DFT results

[r2SCAN] Ca2MgGa4Al3 (P-4m2): density of states at the Fermi energy = 0.19 per eV per atom
[r2SCAN] KBeScS3 (Cmcm, No. 63): atomic volume = 21.3 A^3/atom
[r2SCAN] MgZrGaAl (Pmmm, No. 47): principal EFG component Vzz at the Al site = 2.74 ×10²¹ V/m², (Vxx − Vyy)/Vzz at the Al site = 0.90, Al quadrupolar coupling constant CQ (absolute value) = 9.70 MHz, maximum aluminum nuclear quadrupole resonance (NQR) frequency = 2.61 MHz
[r2SCAN] Ba3Al10GeO20 (C2/m, No. 12): electron effective mass = 0.43 mₑ
[r2SCAN+U] Ba3SrFe2O9 (P-3m1, No. 164): antiferromagnetic transition temperature = 42 K, magnetic transition temperature (MFA) = 92 K, Curie-Weiss temperature θCW = 73 K, spin-wave bandwidth = 40 meV, maximum magnon velocity v_max = 1.8 km s⁻¹, lowest magnon propagation speed = 1.2 km s⁻¹
[r2SCAN] Pd8CuBi2 (C2/m, No. 12): intraband plasma frequency = 4.40 eV, square root of the mean-square Fermi velocity = 5.12 ×10⁵ m/s, figure of merit ρ0λ = 13.9 ×10⁻¹⁶ Ω m², minimum plasma energy ħω_p = 4.00 eV, largest principal plasma frequency = 4.67 eV, ρλ product along the best axis = 12.9 ×10⁻¹⁶ Ω m²
[r2SCAN+rVV10] CsNaVTe3 (Cmcm): magnitude of the V spin magnetic moment with spin-orbit coupling = 1.40 μ_B
[r2SCAN] TlCu2F8 (I422, No. 97): DOS at the Fermi level (SOC included) = 0.38 per eV per atom